Simulation summary

optPBE-vdW run on Na3HgF6 (R3), at 4 GPa finished: volume = 13.8 Å³ per atom